DFT results

* zinc tin antimonide (ZnSnSb2) (space group No. 156): r²SCAN+rVV10 crystallographic density D_x 5.72 g/cc, E_compound − E_competing phases 45 meV atom⁻¹, cohesive energy (E_coh) 2.72 eV per atom, DOS at the Fermi level 0.10 per eV per atom; vs experiment: ZnSnSb2 (phase not stated): density 5.67 g/cm³ (298 K, X-ray)
* Li2V3AlC28S8 (space group R-3): r2SCAN crystallographic density D_x 2.56 g/cc, E_compound − E_competing phases 59 meV atom⁻¹, cohesive energy (E_coh) 6.50 eV per atom, DOS at the Fermi level 0.10 per eV per atom